Simulation summary

α-quartz silica, arsenic replacing silicon neighboring zirconium replacing silicon (AsSi–ZrSi), net magnetization 0 μB (q = +1), 1 μB (q = 0) by DFT-r2SCAN (remark: one charge is never the lowest (negative U); such energies were too low in their lab check) => vertical photoluminescence energy for electron capture at charge +1 0.82 eV, E_opt (vertical), electron photoionization to the conduction band from charge 0 6.11 eV, vertical transition energy for radiative hole capture, initial charge state 0 0.50 eV, vertical absorption energy for exciting a valence band electron to the defect at charge +1 5.79 eV
O vacancy decorated with 2 F atoms near the amorphous HfO2/amorphous InGaZnO4 interface, a-HfO2 side of interface 1, d = 5.7 Å by DFT-HSE06 (remark: one site in one model; a lower structure may be missing; not checked against measurements) => passivation energy with respect to molecular F2 for EF at midgap of amorphous InGaZnO4 (exothermic < 0) -4.30 eV, energy change on passivating with 2 HF and liberating H2 (negative if exothermic), EF at mid-gap of amorphous InGaZnO4 1.51 eV
RhCl3 adsorbed on the C2H5-precovered (4.9 nm⁻²), Al/Rh-terminated RhAl(110) surface, 1.01 nm² surface supercell by r2SCAN+rVV10//rev-vdW-DF2 (remark: the same calculation in rev-vdW-DF2 missed its lab check on clean surfaces; an adsorbed state may be short-lived; it may split as it lands) => change in adsorption energy relative to the clean surface (positive = weaker binding) 1.40 eV
clean (110) surface of GaAs, F atom (in F5W; bonded to W; F-W 1.89 Å; one of 4 alike) of the adsorbed product of the step WF6 → WF5* + F*, 0.74 nm⁻² coverage by r2SCAN on r2SCAN+rVV10 geometries (remark: the product may have lower forms; less sure, as electrons probably drifted into a level that the hole pulls down) => Bader atomic charge q(F) in the core-hole final state, hole charge counted -0.01 e, core-hole-induced increase in the adsorbate's Bader electron count (overestimates CT) 0.46
CF3CHCHC(CF3)O* → CF3CCHC(CF3)O* + H*, Al/Cu-terminated θ-CuAl2(101) by rev-vdW-DF2 (remark: this method missed its lab check) => apparent activation energy relative to the gas-phase reactant -0.92 eV
aluminum nitride (AlN), nickel replacing aluminum (NiAl), q = -1, 2 unpaired e⁻, directional avg., excl. free-carrier scattering by PBEsol (partly with r2SCAN force constants) + T-matrix and Boltzmann transport (remark: the same calculation in r2SCAN missed its lab check on dopants that give free carriers; the defect's scattering is probably a little low; leaves out scattering by the defect's spin or reorientation; from a small supercell, whose images affect the defect strongly; sensitive to a small gap between the defect's levels) => defect concentration nd that lowers κL by 10% at 300 K 3e+18 cm^-3, defect concentration nd that lowers κL by 50% at 300 K 5.2e+19 cm^-3
Ni monomer on monolayer MoTe2 by DFT-PBEsol (remark: the same calculation in r2SCAN+rVV10 missed its lab check on metal adatoms; the adatom is metastable, as it's lower once it enters or rearranges the surface) => adatom binding energy relative to the free atom (negative = bound) -3.671 eV
InGaZnO4 in P2/m, W on In's site next to Zn on Ga's site, Ga and Zn ordered in rows, charge 0, spin 1, on the In site with 6 O at a mean 2.19 Å, about Cs symmetry by DD-PBE0 on HSE06 geometries (remark: sensitive to the k-mesh) => total net spin on gallium atoms 0.00 electrons, total net spin on indium atoms 0.07 electrons, total net spin on oxygen atoms 0.39 electrons, total net spin on tungsten atoms 1.52 electrons, total net spin on zinc atoms 0.01 electrons